r²SCAN-D4//ωB97X-D3(BJ) run on ion-pair dissociation of gaseous HfS into Hf⁺ and S⁻ by electron impact (remark: not checked against measurements; includes a large, rough spin-orbit shift; an atom's spin-orbit lowering may be too small) finished: thermodynamic energy threshold E_thr at 0 K = 10.27 eV
CCSD(T)//ωB97X-D3(BJ) run on gas-phase dissociative ionization e⁻ + Co(NMe2) → Co + NMe2⁺ + 2 e⁻ (remark: not checked against measurements; a ground state's spin is unsure; the ion is taken intact, though it has a lower isomer) finished: thermodynamic energy threshold E_thr at 0 K = 11.56 eV